First-principles data

Formula & Case & Method & Remark & +1/-1 trap level above the valence band edge of amorphous Al$_{2}$O$_{3}$ [eV] \\
\hline
oxygen-vacancy–hydrogen complex near the interface of an amorphous Al$_{2}$O$_{3}$ film on amorphous SiO$_{2}$ & 2.1 Å deep in a-Al$_{2}$O$_{3}$, measured from interface 1 & TASK & one site in one model; the defect moves or rebonds away from this site; includes a wider rearrangement of the stack; the same calculation in HSE06 missed its lab check & 4.05 \\